Computed values

Crystal  Case  Method  Remark  Si 2p binding energy shift with respect to the average in the interior of defect-free 4H-SiC [eV]
SiO₂/4H-SiC (polar faces)  Si atom (bonded to 3 C at 1.75 to 1.80 Å; 3.6 Å from the defect's centre; 1.2 Å into the 4H-SiC from the interface at the Si face (0001) of 4H-SiC) at a C dangling bond (backed by three Si, a C adatom over a second-layer C) with N in place of the C (charge 0; 0.3 Å into the amorphous SiO2 from the interface at the Si face (0001) of 4H-SiC) in a stack  r2SCAN ΔSCF on HSE06 geometries  atoms' shifts narrowly missed their lab check; one small model of the interface; atoms move off their sites; the frozen core made Si's shifts 12% too large in test molecules  0.38